Computed values

| formula | symmetry | theory | result |
|---|---|---|---|
| DyNi2Ga3 | P6/mmm | DFT-r2SCAN | mean atoms-in-molecules (AIM) charge on Dy 1.58 e; mean atoms-in-molecules (AIM) charge on Ni -0.63 e; mean atoms-in-molecules (AIM) charge on Ga -0.11 e |
| ordered Zr₀.₈Ti₀.₂N | I4/m, No. 87 | DFT-r2SCAN | mean atoms-in-molecules (AIM) charge on Zr 2.01 e; mean atoms-in-molecules (AIM) charge on Ti 1.73 e; mean atoms-in-molecules (AIM) charge on N -1.96 e |
| Ti3Ni2Pd3 | Immm | DFT-r2SCAN | mean atoms-in-molecules (AIM) charge on Ti 1.39 e; mean atoms-in-molecules (AIM) charge on Ni -0.47 e; mean atoms-in-molecules (AIM) charge on Pd -1.08 e |
| PdBiSb | P2₁/m, No. 11 | r2SCAN+rVV10 | mean atoms-in-molecules (AIM) charge on Pd -0.58 e; mean atoms-in-molecules (AIM) charge on Bi 0.28 e; mean atoms-in-molecules (AIM) charge on Sb 0.30 e |
| LiCo2TeO6 | P1 | r2SCAN+U | mean atoms-in-molecules (AIM) charge on Li 0.91 e; mean atoms-in-molecules (AIM) charge on Co 1.58 e; mean atoms-in-molecules (AIM) charge on Te 3.38 e; mean atoms-in-molecules (AIM) charge on O -1.24 e |
| Ni₂RhCu₃ | P2₁/m, No. 11 | DFT-r2SCAN | mean atoms-in-molecules (AIM) charge on Ni 0.02 e; mean atoms-in-molecules (AIM) charge on Rh -0.25 e; mean atoms-in-molecules (AIM) charge on Cu 0.07 e |
| Mn₂Co₃Ge | Cmmm, No. 65 | DFT-r2SCAN | mean atoms-in-molecules (AIM) charge on Mn 0.53 e; mean atoms-in-molecules (AIM) charge on Co -0.35 e; mean atoms-in-molecules (AIM) charge on Ge -0.03 e |
| Li₈PoO₆ | R3̄, No. 148 | DFT-r2SCAN | mean atoms-in-molecules (AIM) charge on Li 0.88 e; mean atoms-in-molecules (AIM) charge on Po 2.26 e; mean atoms-in-molecules (AIM) charge on O -1.55 e |
| AcWO₄F | C2/m, No. 12 | DFT-r2SCAN | mean atoms-in-molecules (AIM) charge on Ac 2.46 e; mean atoms-in-molecules (AIM) charge on W 2.96 e; mean atoms-in-molecules (AIM) charge on O -1.15 e; mean atoms-in-molecules (AIM) charge on F -0.82 e |
| Sc₆Pd₅ | Cmmm, No. 65 | DFT-r2SCAN | mean atoms-in-molecules (AIM) charge on Sc 1.54 e; mean atoms-in-molecules (AIM) charge on Pd -1.85 e |
| GdScS₂I₂ | Pmm2, No. 25 | r2SCAN+rVV10 | mean atoms-in-molecules (AIM) charge on Gd 1.90 e; mean atoms-in-molecules (AIM) charge on Sc 1.87 e; mean atoms-in-molecules (AIM) charge on S -1.27 e; mean atoms-in-molecules (AIM) charge on I -0.61 e |
| Sr₄Mn₃O₁₀ | Cmce, No. 64 | r2SCAN+U | mean atoms-in-molecules (AIM) charge on Sr 1.64 e; mean atoms-in-molecules (AIM) charge on Mn 1.95 e; mean atoms-in-molecules (AIM) charge on O -1.24 e |
| Pt₂Ag₃Au₃ | Immm, No. 71 | DFT-r2SCAN | mean atoms-in-molecules (AIM) charge on Pt -0.19 e; mean atoms-in-molecules (AIM) charge on Ag 0.26 e; mean atoms-in-molecules (AIM) charge on Au -0.14 e |
| hilgardite-type Eu₂B₅O₉Br | - | DFT-r2SCAN | mean atoms-in-molecules (AIM) charge on Eu 1.63 e; mean atoms-in-molecules (AIM) charge on B 2.43 e; mean atoms-in-molecules (AIM) charge on O -1.63 e; mean atoms-in-molecules (AIM) charge on Br -0.76 e |
| CeBiNSe₂ | P4/nmm, No. 129 | r2SCAN+rVV10 | mean atoms-in-molecules (AIM) charge on Ce 2.04 e; mean atoms-in-molecules (AIM) charge on Bi 1.10 e; mean atoms-in-molecules (AIM) charge on N -1.40 e; mean atoms-in-molecules (AIM) charge on Se -0.87 e |
| DyNi₂B₂ | C2/c, No. 15 | DFT-r2SCAN | mean atoms-in-molecules (AIM) charge on Dy 1.66 e; mean atoms-in-molecules (AIM) charge on Ni -0.31 e; mean atoms-in-molecules (AIM) charge on B -0.53 e |
| BaPdAl4 | Pmma | DFT-r2SCAN | mean atoms-in-molecules (AIM) charge on Ba 1.15 e; mean atoms-in-molecules (AIM) charge on Pd -3.75 e; mean atoms-in-molecules (AIM) charge on Al 0.65 e |
| MnAs₂O₆ | P3̄1m, No. 162 | r2SCAN+U | mean atoms-in-molecules (AIM) charge on Mn 1.64 e; mean atoms-in-molecules (AIM) charge on As 2.88 e; mean atoms-in-molecules (AIM) charge on O -1.23 e |
| Ni3Pd2Se8 | C2/m | DFT-r2SCAN | mean atoms-in-molecules (AIM) charge on Ni 0.48 e; mean atoms-in-molecules (AIM) charge on Pd 0.21 e; mean atoms-in-molecules (AIM) charge on Se -0.23 e |
| Sr₄IrGa | C2/c, No. 15 | DFT-r2SCAN | mean atoms-in-molecules (AIM) charge on Sr 1.14 e; mean atoms-in-molecules (AIM) charge on Ir -2.06 e; mean atoms-in-molecules (AIM) charge on Ga -2.50 e |
| Rb₃AuTe₂ | R3̄c, No. 167 | r2SCAN+rVV10 | mean atoms-in-molecules (AIM) charge on Rb 0.78 e; mean atoms-in-molecules (AIM) charge on Au -0.49 e; mean atoms-in-molecules (AIM) charge on Te -0.93 e |
| Zr3Ru2Au | P4/mmm | DFT-r2SCAN | mean atoms-in-molecules (AIM) charge on Zr 1.55 e; mean atoms-in-molecules (AIM) charge on Ru -1.61 e; mean atoms-in-molecules (AIM) charge on Au -1.42 e |
| Zr6InC | R-3 | DFT-r2SCAN | mean atoms-in-molecules (AIM) charge on Zr 0.65 e; mean atoms-in-molecules (AIM) charge on In -1.49 e; mean atoms-in-molecules (AIM) charge on C -2.39 e |
| LuCrB₄ | Pbam, No. 55 | DFT-r2SCAN | mean atoms-in-molecules (AIM) charge on Lu 1.74 e; mean atoms-in-molecules (AIM) charge on Cr 0.89 e; mean atoms-in-molecules (AIM) charge on B -0.66 e |